DFT results

PBEsol ΔSCF on r2SCAN+rVV10 geometries run on hydroxylated α-cristobalite SiO2(101) (single silanols, 4.9 OH/nm²), Sb atom (in C4H9O2Sb; bonded to 2 O, and to O of the surface) of the adsorbed product of the step O-Sb(OEt)2* + H → O-Sb(OEt)(OCHMe)* + H2 (earlier: Sb(OEt)3 binds at O-H and loses OEt as EtOH), adsorbed at an areal density of 0.61/nm² (remark: not checked against measurements; the product may have lower forms; less sure, as electrons probably drifted into a level that the hole pulls down) finished: core-level Sb 3d5/2 binding-energy shift (relative to Sb bonded to 3 O in gaseous Sb(OEt)3) = 0.14 eV